compound  space group  method  electron λ_mfp (300 K, r2SCAN) [nm]
tetragonal SrRh2P2  #139  phonons alone in r2SCAN, at 300 K  4.0
cubic Ni2TiAl  #225  phonons alone in r2SCAN, at 300 K  2.5
NiSi2P3  Imm2  phonons alone in r2SCAN, at 300 K  13.5
cubic La3MgN  #221  phonons alone in r2SCAN, at 300 K  3.5
orthorhombic KPdH2  #63  phonons alone in r2SCAN, at 300 K  6.0
tetragonal Pd5Tl2Se2  #123  phonons alone in r2SCAN, at 300 K  4.4
orthorhombic SrMg4Zn  #63  phonons alone in r2SCAN, at 300 K  16.8
trigonal Sc2PBr2  #164  phonons alone in r2SCAN, at 300 K  10.0
Y4PSe3  I4/mmm  phonons alone in r2SCAN, at 300 K  7.4
L21 LuCu2In  -  phonons alone in r2SCAN, at 300 K  10.7
rhombohedral Ni3Be2Si2  #166  phonons alone in r2SCAN, at 300 K  17.4
tetragonal SrZnAl2Si  #107  phonons alone in r2SCAN, at 300 K  8.6